Q: What does transition-state theory on optB88-vdW//r²SCAN+rVV10 give for isopropoxodimethylaluminium adsorbed on a full inhibitor layer of (dimethylamino)trimethylsilane (bound by SiMe3(NMe2) → SiC5H14N* + ½ H2; 1.9 per nm²), less one molecule per cell, on bare (0001) face of ruthenium (10 Pa gas pressure, 1.57 nm² cell) (remark: not checked against measurements; with estimated vibrations)?
A: The log10(θ) at adsorption-desorption equilibrium for the intact molecule, 250 °C, reactions ignored is 0.0.

Q: What does transition-state theory on r²SCAN+rVV10 give for tricarbonyl(cycloheptatriene)molybdenum adsorbed on a full inhibitor layer of aniline (bound by aniline → C6H6N* + ½ H2; 2.0 per nm²) on bare (110) face of tungsten (10 Pa gas pressure, 1.48 nm² cell) (remark: not checked against measurements; with estimated vibrations)?
A: The log10(θ) at adsorption-desorption equilibrium for the intact molecule, 250 °C, reactions ignored is -3.5.

Task: estimate the transition-state theory on optB88-vdW//r²SCAN+rVV10 result for MoCl5 adsorbed on a full inhibitor layer of tris(dimethylamino)(methyl)silane (bound by SiMe(NMe2)3 + H* → SiC5H15N2* + C2H7N; 1.4 per nm²), less one molecule per cell, on amorphous SiO$_{2}$ film surface with an areal OH density of 4.1/nm² (10 Pa gas pressure, 1.45 nm² cell) (remark: not checked against measurements; one patch of a glass that a learned potential made; the slab has a lower form; with estimated vibrations).
Answer: log10(θ) at adsorption-desorption equilibrium for the intact molecule, 400 °C, reactions ignored -3.6

Task: estimate the transition-state theory on r²SCAN+rVV10 result for SiH2I2 adsorbed on a full inhibitor layer of aniline (bound by aniline → C6H6N* + ½ H2; 4.5 per nm²), less one molecule per cell, on bare TiN(100) (1.78 nm² cell, gas at 10 Pa) (remark: not checked against measurements; with estimated vibrations).
Answer: log10(θ) at adsorption-desorption equilibrium for the intact molecule, 400 °C, reactions ignored -7.7

Task: estimate the transition-state theory on optB88-vdW//r²SCAN+rVV10 result for Mo(CO)6 adsorbed on a full inhibitor layer of butylamine (bound by BuNH2 + OH* → C4H10N* + H2O; 3.6 per nm²) on amorphous Al$_{2}$O$_{3}$ film surface with an areal OH density of 7.2/nm² (10 Pa gas pressure, 1.11 nm² cell) (remark: not checked against measurements; one patch of a glass that a learned potential made; the slab has a lower form; with estimated vibrations).
Answer: log10(θ) at adsorption-desorption equilibrium for the intact molecule, 250 °C, reactions ignored -7.0

Q: What does transition-state theory on rev-vdW-DF2//r²SCAN+rVV10 give for HfI4 adsorbed on a full inhibitor layer of butanethiol (bound by BuSH + OH* → C4H9S* + H2O; 3.3 per nm²) on amorphous HfO$_{2}$ film surface with an areal OH density of 6.7/nm² (10 Pa gas pressure, 1.19 nm² cell) (remark: not checked against measurements; one patch of a glass that a learned potential made; with estimated vibrations)?
A: The log10(θ) at adsorption-desorption equilibrium for the intact molecule, 250 °C, reactions ignored is -5.6.

Q: What does transition-state theory on HSE06-D3(BJ)//r²SCAN+rVV10 give for Mo(CO)6 adsorbed on a full inhibitor layer of benzenethiol (bound by PhSH + NH2* → C6H5S* + NH3; 3.4 per nm²), less one molecule per cell, on amorphous Si$_{3}$N$_{4}$ with surface densities of 4.3 NH$_{2}$ and 4.3 NH per nm² (10 Pa gas pressure, 1.16 nm² cell) (remark: not checked against measurements; one patch of a glass that a learned potential made; the slab has a lower form; with estimated vibrations)?
A: The log10(θ) at adsorption-desorption equilibrium for the intact molecule, 250 °C, reactions ignored is -8.0.